Simulation summary

ZrTi2CrN4 (P4/mmm)
functional: PBEsol+DMFT
largest lasting moment of a d shell in the paramagnet: 2.712 μB
largest instantaneous moment of a d shell: 3.066 μB

Ir4Mn (I4/m)
functional: PBEsol+DMFT
remark: not the ground state
largest lasting moment of a d shell in the paramagnet: 2.838 μB
largest instantaneous moment of a d shell: 3.218 μB

Ga8ZnRu3Sc3 (Pm-3m), dopants on mutually distant sites
functional: PBEsol+DMFT
largest lasting moment of a d shell in the paramagnet: 0.108 μB
largest instantaneous moment of a d shell: 1.459 μB

PdPtFe2 (P4/mmm)
functional: PBEsol+DMFT
largest lasting moment of a d shell in the paramagnet: 2.750 μB
largest instantaneous moment of a d shell: 2.908 μB

MnPd5Bi (P4/mmm), neutral Mn-on-Bi antisite, 28-atom cell
functional: PBEsol+DMFT
largest lasting moment of a d shell in the paramagnet: 4.311 μB
largest instantaneous moment of a d shell: 4.369 μB

BiCoO3 (bismuth cobaltate) (Pnma)
functional: PBEsol+DMFT
largest lasting moment of a d shell in the paramagnet: 0.885 μB
largest instantaneous moment of a d shell: 1.369 μB

Fe2Te (P-3m1), isolated sheet, 2-layer stack
functional: PBEsol+DMFT
largest lasting moment of a d shell in the paramagnet: 2.096 μB
largest instantaneous moment of a d shell: 2.481 μB

MnGeO3 (Cmcm), neutral Ge-on-Mn antisite, 30-atom cell
functional: PBEsol+DMFT
remark: not the ground state
largest lasting moment of a d shell in the paramagnet: 4.855 μB
largest instantaneous moment of a d shell: 4.870 μB